First-principles data

Ta$_{4}$N$_{5}$ in I4/m, tetragonal, fluorine interstitial defect (F$_{\mathrm{i}}$), most stable site, F next to 6 N and 3 Ta, F taken from HF with release of H2 by r2SCAN (remark: not checked against measurements) → dissolution energy neglecting zero-point vibrations 2.81 eV, heat of solution with zero-point correction 2.77 eV